crystal  space group  case  method  remark  result
amorphous TiO2 with 4.1 OH per nm²  -  HfCl4 adsorbed on a full inhibitor layer of acetylacetone (enol) (bound by Hacac + OH* → C5H7O2* + H2O; 2.0 per nm²), less one molecule per cell,, 1.46 nm² cell  transition-state theory on optB88-vdW//r2SCAN+rVV10  not checked against measurements; a better pose may have been missed; one patch of a glass that a learned potential made; with estimated vibrations  Arrhenius activation energy of molecular desorption (250 °C) 1.64 eV; log10 of the rate constant of molecular desorption in s⁻¹ (150 °C) -1.5; log10 of the rate constant of molecular desorption in s⁻¹ (250 °C) 2.2; log10 of the rate constant of molecular desorption in s⁻¹ (350 °C) 4.7
reaction Ir(EtCp)(cod)* + O* → Ir(cyclo[C(CHCH3)CHCHCHCH])(cod)* + OH* on Ir(111) precovered with 5.0 O per nm²  -  1.61 nm² cell, cod: 1,5-cyclooctadiene  rev-vdW-DF2  this method missed its lab check on clean surfaces' barriers  activation barrier from the separately adsorbed reactants 1.11 eV
unsupported (001) thin film of β-phase (C2/m) Ga₂O₃ with a thickness of 6 cation layers  -  indexed on a 12.2 × 3.0 × 5.8 Å cell, 2×1 cell, with 1 × (O added as a peroxide) on each face per 37 Å² cell  r2SCAN+rVV10  not checked against measurements  mean bond length of O bound to 2 cations (at the surface) 1.85 Å; mean Bader charge of O bound to 2 cations (at the surface) -1.25 e; mean bond length of O bound to 3 cations (at the surface) 1.93 Å; mean Bader charge of O bound to 3 cations (at the surface) -1.25 e; mean bond length of O bound to 4 cations (at the surface) 1.99 Å; mean Bader charge of O bound to 4 cations (at the surface) -1.31 e
an O vacancy in amorphous In-Ga-Zn oxide (In:Ga:Zn = 1:3:6)  -  mean over samples  HSE06  a learned potential made the glass; not checked against measurements; the RPA puts such levels lower in energy  transition level below conduction band (+2/0, between each charge's most stable site) 0.05 eV
Al2O3  R-3c  cleavage on the (10-10) plane, corundum-type structure, cut between atomic planes 1.15 Å apart, with O outermost on both sides  HSE06 on r2SCAN geometries  not checked against measurements; may depend on the slab's thickness  relaxed work of separation (both faces together, in the 1×1 cell) 4.57 J/m²
bare Pnma-NiSi(010) (shortest cell edge along b)  -  P atom (in PH2; bonded to 2 H, and to 2 Si of the surface) of reacted PH3 (split into PH2 (on Si) and H (on Si)), adsorbate coverage of 0.89 per nm²  r2SCAN ΔSCF on r2SCAN+rVV10 geometries  not checked against measurements; the thin slab distorts; the surface is metastable, as it has a lower form; other products may be lower  core-level P 2p3/2 binding-energy shift (relative to P bonded to 3 H in gaseous PH3, after adding the adsorbate-free surface's work function) -2.00 eV; initial-state part of the P 2p3/2 shift (relative to P bonded to 3 H in gaseous PH3, after adding the adsorbate-free surface's work function) 1.77 eV; final-state (screening) part of the P 2p3/2 shift (relative to P bonded to 3 H in gaseous PH3, after adding the adsorbate-free surface's work function) -3.77 eV
free-standing wz-GaN(112̄0) (bulk space group P6_3mc, thickness of 10 cation layers)  -  1 HF adsorbed on each surface per 29 Å² cell  PBEsol on r2SCAN+rVV10 geometries  not checked against measurements; sensitive to the arrangement of H  magnitude of the difference between its faces' vacuum levels 0.00 eV
gas-phase reaction InH2(NHtBu) → InH2 + NHtBu  -  -  a collision-limit estimate on r2SCAN-D4//PBE0-D3(BJ)  not checked against measurements  log10 of an upper bound on the high-pressure rate constant in s⁻¹ (200 °C) -11.5; log10 of an upper bound on the high-pressure rate constant in s⁻¹ (300 °C) -6.3; log10 of an upper bound on the high-pressure rate constant in s⁻¹ (400 °C) -2.6
reduced-density amorphous InGaZnO₄ (ρ = 5.53 g cm⁻³)  -  O atom (neighbours In at 2.05 Å (which has 5 O), In at 2.11 Å (4 O), In at 2.12 Å (6 O); 3.26 Å from the defect) at an O vacancy (charge +1; the missing O was bonded to 3 In and 1 Ga; nearest metals In at 1.8 Å, Ga at 2.0 Å, In at 2.5 Å, In at 2.6 Å and Zn at 3.2 Å)  r2SCAN  not checked against measurements; a learned potential made the glass; this form is never the stable one in HSE06  isotropic ¹⁷O hyperfine coupling -37.6 MHz; principal ¹⁷O hyperfine value (smallest in size) -26.2 MHz; principal ¹⁷O hyperfine value (middle in size) -26.6 MHz; principal ¹⁷O hyperfine value (largest in size) -60.0 MHz
Si-terminated hexagonal MoSi₂(101̄1) with an adsorbed layer of NH₂  -  1.07 nm² surface supercell  rev-vdW-DF2  not checked against measurements; the surface itself rearranges; lies above a mixture of thinner and denser layers in rev-vdW-DF2  mean formation energy per adsorbate (5.6 per nm², against NH3(g) and H2(g)) -0.83 eV
AlN (0001) face bearing NH₃ on one in four first-layer Al atoms and NH₂ on all the others, once F has displaced 9.0 NH₂/nm²  -  surface unit cell of 1.00 nm²  r2SCAN+rVV10  from a provisional projection; the polar slab has an unscreened field  mean F-Al ICOHP (added F bonded to 1 Al) -7.48 eV; mean F-Al bond order ICOBI (added F bonded to 1 Al) 0.59
SiCl₃N(CH₃)₂* dissociation into N(CH₃)₂* + SiCl₃* on the silicon-terminated (210) surface of TiSi (b < c < a setting)  -  -  r2SCAN+rVV10//rev-vdW-DF2  not checked against measurements  reaction energy (each species adsorbed separately) -0.80 eV